crystal & system & theory & surface–adsorbate Ru–Al bond length [Å] \\
\hline
bare RuAl(110) & surface Ru atom (bonded to H, 6 Al and 4 Ru, and to C and Al of the adsorbate; 0.2 Å above the adsorbate-free surface's top heavy atom) beside intact adsorbed AlEt3, coverage 1.00 per nm² & r2SCAN+rVV10 & 2.67 \\